We ran r²SCAN on a lead dopant on a strontium site in SrCaTi2O6 (#121) (1-in-4 replacement) and found that its cell parameter a is 5.448 angstrom, its unit-cell edge length c is 7.850 angstrom, its mean dopant-site bond length (CN = 12) is 2.772 angstrom and its atomic volume change ΔΩ/Ω0 is 0.321 %.